Simulation summary

ωB97M-V//r²SCAN+rVV10 gives the reaction AlMe3 → AlC2H6* + CH3* (AlMe3 = trimethylaluminium) on amorphous SiO₂ with 4.1 OH per 100 Å² of surface (slab cell with a surface area of 1.45 nm²) (remark: r2SCAN+rVV10 missed its lab check on barriers; one patch of a glass that a learned potential made; the slab has a lower form) an activation energy from the adsorbed state of 2.64 eV and an energy of the transition state with respect to the separated reactants of 1.55 eV.
r²SCAN+rVV10 gives the reaction BuNH2 → C4H10N* + H* (by N-H scission, with the H going to the surface's N; BuNH2 = butylamine) on bare TiN(100) (1.16 nm² cell) (remark: this method missed its lab check on barriers) an activation energy from the adsorbed state of 1.03 eV and an energy of the transition state with respect to the separated reactants of -0.31 eV.
r²SCAN+rVV10 gives the etch step F2(g) → F (on a further Si) + F (on its neighbour Si and a further Si), with the surface's Si-Si parted (the first reaction of F2 near the Ge-Si back bond of (*Si)2GeF2; once the site has reacted with 1 F2; Ge in place of the reacting Si atom) on dimer-reconstructed Si(100)-(2×1) surface with each dimer atom capped by one F (A = 1.18 nm² per surface cell) (remark: this method missed its lab check on barriers; another bond may react more easily; the saddle may be that of another motion) an activation barrier relative to the adsorbed state of 0.03 eV, an E_TS − E_separated reactants of -0.15 eV, a reverse reaction barrier of 5.53 eV and a highest overall barrier between any state and a later state on the energy profile of 0.03 eV.
rev-vdW-DF2//r²SCAN+rVV10 predicts that the reaction Cl* + H* → HCl(g) (recombinative desorption) at the two atoms of one dimer (Si-Cl and Ge-H) on otherwise H-covered Si(001)-2×1 (2.36 nm² cell) (remark: r2SCAN+rVV10 missed its lab check on barriers; no saddle was found) has an activation barrier of 2.38 eV.
HSE06-D3(BJ)//r²SCAN+rVV10 predicts that the reaction H* + H* → H2(g) (recombinative desorption) at two bonded surface atoms (Ga-H and N-H) on otherwise clean Al₀.₂₅Ga₀.₇₅N(101̄0) surface (lateral cell area of 1.29 nm²) (remark: r2SCAN+rVV10 missed its lab check on barriers; one random arrangement of the alloy) has an activation barrier of 2.54 eV and an E_b,rev referenced to the adsorbed products of 0.68 eV.
HSE06-D3(BJ)//r²SCAN+rVV10 predicts that the reaction HexSH → C6H13S* + H* (by S-H scission; HexSH = hexanethiol) on amorphous Al₂O₃ with 7.2 OH per 100 Å² of surface (slab cell with a surface area of 1.11 nm²) (remark: r2SCAN+rVV10 missed its lab check on barriers; crowded by its periodic images; one patch of a glass that a learned potential made; the slab has a lower form) has an activation energy from the adsorbed state of 0.82 eV.
HSE06-D3(BJ)//r²SCAN+rVV10 with a CCSD(T) cluster correction predicts that the etch step (*N)2(*NH)Ti(NH2) + HF(g) + H2O(g) → (*N)2(*NH)TiF + H2O(g) + NH3(g) (HF replacing NH2, with H2O as the proton's relay; Ti in place of the reacting Si atom) on β-Si₃N₄(0001) surface with 6.0 NH₂ groups and 6.0 NH groups per nm² (1.50 nm² slab model) (remark: r2SCAN+rVV10 missed its lab check on barriers) has an activation barrier relative to the adsorbed reactants of 0.20 eV, an energy of the transition state with respect to the infinitely separated reactants of -0.94 eV, a backward barrier from a reaction intermediate of 1.05 eV and an effective activation energy E_a,eff (largest rise from any state to any subsequent state, desorption included) of 0.80 eV.
RPBE//r²SCAN+rVV10 gives the reaction SiH2(NEt2)2 → C8H21N2Si* + H* (by C-H scission; SiH2(NEt2)2 = bis(diethylamino)silane) on bare Cu(111) (1.48 nm² cell) (remark: r2SCAN+rVV10 missed its lab check on barriers) an activation energy from the adsorbed state of 0.88 eV and an energy of the transition state with respect to the separated reactants of 1.75 eV.
RPBE//r²SCAN+rVV10 predicts that the reaction H* + H* → H2(g) (recombinative desorption) at the two atoms of one dimer (Si-H and C-H) on otherwise clean Si(001)-2×1 (2.36 nm² cell) (remark: r2SCAN+rVV10 missed its lab check on barriers) has an activation barrier of 2.68 eV and an E_b,rev referenced to the adsorbed products of 0.81 eV.
r²SCAN+rVV10 predicts that the reaction Hf(NMe2)4 → Hf(NMe2)3* + NMe2* (dissociative adsorption) on clean ruthenium (0001) surface (lateral cell area of 1.01 nm²) (remark: this method missed its lab check on barriers; crowded by its periodic images) has an activation barrier relative to the adsorbed state of 0.69 eV, an E_TS − E(separated reactants) of -3.31 eV, an E_a,rev of 0.10 eV and an energetic span δE, max(E_j − E_i) with state j after state i of 0.69 eV.